ωB97M-V/SMD//B3LYP-D4 with no outer waters predicts that the aqueous conversion of [Zr(NH3)(OH)2(H2O)5]²⁺ (dodecahedral, singlet) to [Zr(NH3)(OH)2(H2O)4]²⁺ (pentagonal bipyramidal, singlet) (balanced by liquid water) (remark: not checked against measurements) has a standard Gibbs free energy change at 25 °C of -7.0 kJ mol⁻¹.
harmonic transition-state theory on rev-vdW-DF2 predicts that the reaction Ti(N(CH3)2)2(NH)Cl* → Ti(N(CH3)2)2(NH)* + Cl* on N/Ti-terminated TiN(100) (remark: this method missed its lab check on barriers) has a log10 k_fwd (s⁻¹) at 200 °C of 2.2, a log10 k_fwd (s⁻¹) at 300 °C of 4.2, a log10 k_fwd (s⁻¹) at 400 °C of 5.6 and a 300 °C reverse rate constant per site at unit coverages, log10(k/s⁻¹) of 9.6.
HSE gives the (F(C)–F(i)) defect complex in 4H-SiC [P6_3mc, #186] (ground-state configuration in each charge state) (remark: not checked against measurements) a hydrostatic strain-induced shift in formation energy for charge state q = +1 at ΔV/V = -1.5%, with EF at the valence band maximum of 242 meV, a hydrostatic strain-induced shift in formation energy for charge state q = +1 at ΔV/V = +1.5%, with EF at the valence band maximum of -236 meV, a change in defect formation energy at -2% biaxial strain in the (001) plane for charge state +1, with the Fermi level at the VBM of 619 meV, a change in defect formation energy at +2% biaxial strain in the (001) plane for charge state +1, with the Fermi level at the VBM of -524 meV, a formation enthalpy change of the defect in charge state +1 with uniaxial loading along [100] to -1% strain, preferred orientation, Fermi energy at the valence-band edge of 130 meV and a formation enthalpy change of the defect in charge state +1 with uniaxial loading along [100] to +1% strain, preferred orientation, Fermi energy at the valence-band edge of -109 meV.
ωB97M-V/C-PCM//B3LYP-D4 predicts that the aqueous cleavage of the Si-Si bond of Si(SiH3)2(OH)-SiH3 (a cluster model of silicon) by OH⁻ (1 further explicit water, etchant at 1 mol/L, associative path) (remark: this method missed its lab check; with so few waters the separated reactants lie too high, so the etchant seems too reactive) has a Gibbs free energy barrier at 25 °C (largest rise from the reactants or any preceding minimum) of 55.9 kJ mol⁻¹ and a per-bond log10 TST rate (rate in s⁻¹) for 1 M etchant at T = 25 °C of 3.0.
r2SCAN with HSE06 band edges predicts that interstitial Cu in wurtzite GaN [P63mc] (in the growth that favours it most, with chemical potentials relative to the elements of -0.05 eV for Cu) (remark: a lower state may be missing; not checked against measurements) has a ΔEf(q = +1) with the Fermi energy at the VBM of 2.47 eV and a ΔHf (EF = E_VBM + Eg/2) of 4.08 eV.
ωB97M-V//ωB97X-D3(BJ) predicts that gaseous RuO3 (name: ruthenium trioxide) has an IE_v of 11.23 eV.
DD-RSH-CAM predicts that the point defect Cr(Al) in monoclinic ordered Ga0.125Al0.875N [Cm, #8] (ordered-alloy cell, site 4b, N coordination number 4, mean interatomic distance to these N atoms 1.89 Å) has a shortest Cr–N bond length, q = +1 of 1.85 Å, an off-center displacement of Cr (charge state +1) of 0.02 Å, a shortest Cr–N bond length, q = 0 of 1.94 Å, an off-center displacement of Cr (charge state 0) of 0.06 Å, a shortest Cr–N bond length, q = -1 of 2.05 Å and an off-center displacement of Cr (charge state -1) of 0.03 Å.
LAK ΔSCF on r2SCAN geometries predicts that the O atom (of those within 4 Å) whose 1s level changes most at an O vacancy holding two H (charge 0) in amorphous mixed oxide of indium, gallium and zinc in the atomic proportions 3:1:2 (remark: not checked against measurements; a learned potential made the glass; some sites include a lasting rearrangement of the glass) has an O 1s XPS binding-energy shift from the element's mean in the defect-free film (5-site average) of -0.30 eV, an O 1s core-level binding energy shift relative to the O average in the defect-free film (minimum over 5 sites) of -0.63 eV, an Eb(O 1s, highest of 5 sites) − Eb(O 1s, defect-free film mean) of 0.19 eV and a 1σ scatter in ΔEB(O 1s) over 5 sites of 0.32 eV.
rev-vdW-DF2 gives the reaction SiHCl2* → SiHCl* + Cl* on Si-terminated TaSi2(10-12) a breaking Si-Cl bond distance at the TS of 2.40 Å, an absolute value of the transition-state imaginary frequency, frozen slab of 74 cm-1, a net atomic Bader charges summed over the adsorbate in the transition state of -0.70 e and a zero-point energy correction to the forward activation energy of -0.03 eV.
ωB97X-D3(BJ) gives gaseous AsH2(OH)⁺ (doublet, cation of: hydroxyarsine) an As partial atomic charge (Hirshfeld) of 0.70 e, a q_Hirshfeld of each terminal H on the central As of 0.10 e, a net Hirshfeld charge of the hydroxide ligand of 0.09 e, a Hirshfeld spin population on the As atom of 0.67, a Hirshfeld atomic spin population of each lone hydrogen atom on the central arsenic of 0.08 and an integrated spin density on the OH ligand (Hirshfeld partitioning) of 0.20.
PBE0-D3(BJ)//ωB97X-D3(BJ) predicts that the gas-phase reaction Si(CH3)2(N(CH3)2)2 + SiH(OSiH3)3 → Si(CH3)2(N(CH3)2)(Si(OSiH3)3) + HN(CH3)2 (second reactant: a molecular model of a hydride; surface modeled: silica) (remark: not checked against measurements) has a H(products) − H(reactants) at 298 K of 63.1 kJ mol⁻¹.
transition-state theory on r2SCAN+rVV10 gives the reaction Si-O + H2 → Si-H + H-O of one molecule with one Si-O bond in phosphosilicate glass with one P to eight Si (modelled as Si32P4O74) (at one 1.63 Å bond picked as typical, with the attacked Si bonded to 4 O, and the leaving O to 2 Si at an angle of 130° to the bond) (remark: not checked against measurements; the glass is a bond-switching model; no tunnelling or back reaction) a log10 of the pre-exponential factor in s⁻¹ at 900 °C, including the zero-point contribution of 9.0.
r²SCAN gives an O atom (neighbours Zn at 1.89 Å (which has 4 O), Ga at 1.97 Å (6 O), In at 2.19 Å (6 O), In at 2.34 Å (7 O); 2.52 Å from the defect) at interstitial H (charge 0; as H on metal; nearest metals Zn at 1.8 Å, Zn at 2.3 Å, In at 3.2 Å, Ga at 3.2 Å and In at 3.3 Å) in amorphous InGaZnO4 (remark: a learned potential made the glass; the structure isn't a minimum in HSE06; this form is never the stable one in HSE06) an atomic s spin population ρs in the PAW sphere of 0.004 electrons and an α minus β p-electron population in the atom's PAW sphere of 0.100 electrons.
HSE predicts that the point defect Si(Y) in YAG (Y3Al5O12) (remark: a further charge may be stable; this method missed its lab check) has a max. stable charge state q of 1 e and a lowest value of q among the stable charge states of -1 e.
RPBE gives Sb on Fe's site in bcc Fe [Im-3m] (remark: this method missed its lab check) a relaxation volume ΔV_rel of 11.7 Å3, a slope of the defect formation energy versus biaxial strain in the (110) plane (tensile positive) of -143 meV/% and a strain coefficient of the formation energy for uniaxial stress along [100], tension positive of -38 meV/%.
HISS gives a complex of one oxygen vacancy and one added hydrogen atom near the boundary between an amorphous Al2O3 film and bixbyite-phase In2O3(001) (4.7 Å past interface 1 into the bixbyite In2O3) (remark: one site in one model; the passivant doesn't stay bonded at the defect; its depth differs with its charge; not checked against measurements) an energy released on capturing an isolated hydrogen atom from vacuum (EF − EV = 0 in bixbyite In2O3) of 5.17 eV and a H binding energy Eb (free-atom reference, positive if bound, EF at bixbyite In2O3 midgap) of 3.39 eV.
HSE06-D3(BJ) on r2SCAN+rVV10 geometries predicts that a bilayer of α-In2Se3 (fourfold side down) on α-In2Se3 (fourfold side up) sliding from AcBbA BcCaB to AcBbA CaAbC stacking (under a vertical pressure of 2 GPa, sites lettered from the bottom, anions in capitals) (remark: not checked against measurements; a layer's own planes slip at some shifts, so it may keep its form only by symmetry) has a change in the electrostatic potential jump, upper minus lower vacuum of 0.9 mV and an out-of-plane 2D switchable polarisation (magnitude of ΔPz/2) of 0.004 pC/m.
r2SCAN+rVV10//rev-vdW-DF2 gives the elementary step SiCl2CH3(ad) → CH3(ad) + SiCl2(ad) on TiSi(210) terminated by Si atoms (axis order b < c < a) (remark: not checked against measurements) a reaction energy at infinite separation of the adsorbed species of 0.81 eV.
RPBE on rescaled rev-vdW-DF2 geometries predicts that interstitial H in the subsurface of Al/Ni-terminated NiAl(110) (1.4 H nm⁻², minimum-energy site for 2.15 Å ≤ depth ≤ 4.3 Å) (remark: the same calculation in rev-vdW-DF2 missed its lab check on pure metals) has a ΔE_abs for ½ H2(g) → H(abs) (exothermic negative) of 0.89 eV and an energy referenced to hydrogen adsorbed on the surface of 1.10 eV.
transition-state theory with Eckart tunneling on ωB97M-V//ωB97X-D3(BJ) gives the gas-phase oxidative addition WCp2 + NH3 → WH(NH2)Cp2 (remark: this method missed its lab check on rates; needs a change of spin, so may be far slower; may be far slower at low pressure; strong spin-orbit coupling is left out) a decadic logarithm of the infinite-pressure rate coefficient in cm³ s⁻¹ molecule⁻¹ for the singlet route at 100 °C of -20.0, a decadic logarithm of the infinite-pressure rate coefficient in cm³ s⁻¹ molecule⁻¹ for the singlet route at 200 °C of -18.8, a decadic logarithm of the infinite-pressure rate coefficient in cm³ s⁻¹ molecule⁻¹ for the singlet route at 300 °C of -18.0 and a decadic logarithm of the infinite-pressure rate coefficient in cm³ s⁻¹ molecule⁻¹ for the singlet route at 400 °C of -17.3.
DD-RSH-CAM gives the point defect Si(i) in ferroelectric orthorhombic HfO2 (remark: a lower state may be missing; a further charge may be stable; this method missed its lab check) a max. stable charge state q of 4 e.
HISS gives O vacancy decorated with 2 F atoms near the amorphous Al2O3/amorphous InGaZn4O7 interface (distance from interface 1 into the amorphous Al2O3: 0.2 Å) (remark: one site in one model; shallow levels aren't counted) an equilibrium charge state for EF = E_VBM of a-InGaZn4O7 of 2 e and a stable charge state with the Fermi level at the conduction band minimum of a-InGaZn4O7 of 0.00 e.
DFT-LDA predicts that a 4-layer stack of MoS2 in AbA BcB CaC AbA stacking (sites lettered from the bottom, anions in capitals, doped by two symmetric gates, carriers at 300 K, atoms held fixed) (remark: not checked against measurements) has a carrier density in layer 1 from the bottom normalized to the total of 3×10¹³ holes/cm² of 0.08, a carrier density in layer 2 from the bottom normalized to the total of 3×10¹³ holes/cm² of 0.27, a carrier density in layer 3 from the bottom normalized to the total of 3×10¹³ holes/cm² of 0.42, a carrier density in layer 4 from the bottom normalized to the total of 3×10¹³ holes/cm² of 0.23, a carrier density in layer 1 from the bottom normalized to the total of 1×10¹³ holes/cm² of 0.04 and a carrier density in layer 2 from the bottom normalized to the total of 1×10¹³ holes/cm² of 0.25.
a collision-limit estimate on ωB97M-V//PBE0-D3(BJ) gives the gas-phase reaction Zr(MeCp)(OEt)3 → Zr(MeCp)(OEt)2 + OEt (remark: not checked against measurements) a log10 k∞ (s⁻¹), upper bound, 200 °C of -28.4, a log10 k∞ (s⁻¹), upper bound, 300 °C of -19.9 and a log10 k∞ (s⁻¹), upper bound, 400 °C of -13.9.